Q: What does GAM give for CuCo2Hf4 (R-3m, rhombohedral)?
A: The mean density of states in a window of roughly ±0.2 eV centred on EF is 1.031 states/eV per atom.

Q: What does PBEsol+SOC give for NiRh2 (P-3m1, trigonal)?
A: The mean density of states in a window of roughly ±0.2 eV centred on EF is 1.638 states/eV per atom, the largest single-site spin moment (m_max) is 0.392 Bohr magnetons and the maximum absolute local orbital moment is 0.044 Bohr magnetons.

Q: What does rSCAN give for GaZn2AuSr (I4mm, tetragonal)?
A: The mean density of states in a window of roughly ±0.2 eV centred on EF is 0.449 states/eV per atom.

Q: What does MS2 give for Nb2Ta2SiC2 (R3m, rhombohedral)?
A: The mean density of states in a window of roughly ±0.2 eV centred on EF is 0.608 states/eV per atom.

Task: estimate the optB86b-vdW result for GaCuAu4 (Cmmm, orthorhombic).
Answer: mean density of states in a window of roughly ±0.2 eV centred on EF 0.330 states/eV per atom

Q: What does DFT-r2SCAN give for Al5Ru3 (C2/m, monoclinic)?
A: The mean density of states in a window of roughly ±0.2 eV centred on EF is 0.408 states/eV per atom.

Task: estimate the DFT-PBEsol result for PtCu6Al (P-6m2) (remark: doubtful).
Answer: mean density of states in a window of roughly ±0.2 eV centred on EF 0.341 states/eV per atom

Task: estimate the DFT-r2SCAN result for Mn4Sc2SiGeC2 (Amm2, orthorhombic).
Answer: mean density of states in a window of roughly ±0.2 eV centred on EF 0.407 states/eV per atom, degree of spin polarisation around EF -13.21 % and largest single-site spin moment (m_max) 1.844 Bohr magnetons

Task: estimate the OFR2 result for Y2Cu2Te (P-6m2).
Answer: mean density of states in a window of roughly ±0.2 eV centred on EF 0.617 states/eV per atom

Task: estimate the rev-vdW-DF2 result for PtTe2 (platinum ditelluride) (P6_3/mmc, hexagonal).
Answer: mean density of states in a window of roughly ±0.2 eV centred on EF 0.463 states/eV per atom and relative energy (octahedral 1T polymorph taken as zero) 265.3 meV per atom

Task: estimate the DFT (LDA) result for V2MnS6 (C2/m, monoclinic).
Answer: mean density of states in a window of roughly ±0.2 eV centred on EF 0.351 states/eV per atom, degree of spin polarisation around EF -18.87 % and largest single-site spin moment (m_max) 1.173 Bohr magnetons

Q: What does DFT-PBEsol give for PtNi4 (I4/mmm)?
A: The mean density of states in a window of roughly ±0.2 eV centred on EF is 1.655 states/eV per atom, the degree of spin polarisation around EF is -71.89 %, the largest single-site spin moment (m_max) is 0.658 Bohr magnetons, the magnetocrystalline anisotropy energy (MAE, easy axis positive) is 0.368 meV per atom, the magnetocrystalline anisotropy constant K (K > 0 for an easy axis) is 5.147 MJ/m³ and the orbital magnetic moment of the most magnetic element is 0.046 Bohr magnetons.

Q: What does HSEsol give for Ba5Si (P4/mmm, tetragonal)?
A: The mean density of states in a window of roughly ±0.2 eV centred on EF is 0.965 states/eV per atom.

Task: estimate the rev-vdW-DF2 result for InNbS3 (P21/m).
Answer: mean density of states in a window of roughly ±0.2 eV centred on EF 0.203 states/eV per atom

Task: estimate the optB86b-vdW result for Zr3In2Ga (P4/mmm) (-2.25% uniaxial strain along [100], other dimensions held).
Answer: mean density of states in a window of roughly ±0.2 eV centred on EF 0.736 states/eV per atom

Task: estimate the BEEF-vdW result for Ni4Co5 (I4/mmm, tetragonal) (under +1.5% shear between [001] and [110]).
Answer: mean density of states in a window of roughly ±0.2 eV centred on EF 1.004 states/eV per atom, degree of spin polarisation around EF -71.25 % and largest single-site spin moment (m_max) 1.660 Bohr magnetons

Q: What does TM give for Nb4W5Mo (P4/mmm) (-2.4% uniaxial strain along [100])?
A: The mean density of states in a window of roughly ±0.2 eV centred on EF is 0.524 states/eV per atom.

Q: What does HISS+SOC give for V3SnGe5 (C2)?
A: The mean density of states in a window of roughly ±0.2 eV centred on EF is 0.318 states/eV per atom.

Task: estimate the WC result for WSi2 (tungsten disilicide) (Cmcm, orthorhombic).
Answer: mean density of states in a window of roughly ±0.2 eV centred on EF 0.315 states/eV per atom

Q: What does r2SCAN-L give for Co2Pt (P-3m1) (+2% biaxial strain in the (0001) plane)?
A: The mean density of states in a window of roughly ±0.2 eV centred on EF is 0.917 states/eV per atom, the mean Fermi speed is 3.694 10⁵ m/s, the degree of spin polarisation around EF is -63.52 %, the largest single-site spin moment (m_max) is 1.884 Bohr magnetons, the strain energy is 11.53 meV per atom and the average in-plane stress (tensile positive) is 7.567 GPa.

Q: What does HSEsol give for MnFeB8 (P2/m)?
A: The mean density of states in a window of roughly ±0.2 eV centred on EF is 0.093 states/eV per atom, the degree of spin polarisation around EF is -36.50 % and the largest single-site spin moment (m_max) is 0.818 Bohr magnetons.

Task: estimate the DFT-r2SCAN result for TiV4Mo (F-43m).
Answer: mean density of states in a window of roughly ±0.2 eV centred on EF 1.668 states/eV per atom

Q: What does OFR2 give for Ag4Pd2Ti (C2/m, monoclinic) (uniaxial strain ε = +0.5% along [010])?
A: The mean density of states in a window of roughly ±0.2 eV centred on EF is 0.471 states/eV per atom.

Q: What does DFT (LDA) give for AuZnTi (I4mm, tetragonal)?
A: The mean density of states in a window of roughly ±0.2 eV centred on EF is 1.064 states/eV per atom, the mean Fermi speed is 3.226 10⁵ m/s and the largest single-site spin moment (m_max) is 0.000 Bohr magnetons.

Task: estimate the DFT-PBEsol result for Sn2GeSi (R-3m).
Answer: mean density of states in a window of roughly ±0.2 eV centred on EF 0.162 states/eV per atom

Task: estimate the SCAN+rVV10 result for In5ReLa (P4/mmm, tetragonal).
Answer: mean density of states in a window of roughly ±0.2 eV centred on EF 0.467 states/eV per atom

Q: What does HISS give for Al3Fe5 (Cmmm, orthorhombic) (uniaxial strain ε = +0.75% along [001]) (remark: doubtful: the cells may be in different spin or electronic states, so their differences needn't come from the stated change)?
A: The mean density of states in a window of roughly ±0.2 eV centred on EF is 0.223 states/eV per atom, the degree of spin polarisation around EF is 13.53 % and the largest single-site spin moment (m_max) is 2.873 Bohr magnetons.

Q: What does DFT (LDA) give for InZr2N MAX phase?
A: The mean density of states in a window of roughly ±0.2 eV centred on EF is 0.412 states/eV per atom.

Q: What does OFR2 give for Zr2SiGe3 (C2, monoclinic)?
A: The mean density of states in a window of roughly ±0.2 eV centred on EF is 0.334 states/eV per atom.

Q: What does LAK give for MnAg5 (Cmmm)?
A: The mean density of states in a window of roughly ±0.2 eV centred on EF is 0.310 states/eV per atom, the degree of spin polarisation around EF is -15.20 % and the largest single-site spin moment (m_max) is 4.288 Bohr magnetons.

Q: What does optB88-vdW give for NiTa7 (I4/mmm, tetragonal) (pressure: 1.5 GPa)?
A: The mean density of states in a window of roughly ±0.2 eV centred on EF is 0.744 states/eV per atom.

Q: What does PBEsol+SOC give for RuGe (P6/mmm)?
A: The mean density of states in a window of roughly ±0.2 eV centred on EF is 1.266 states/eV per atom.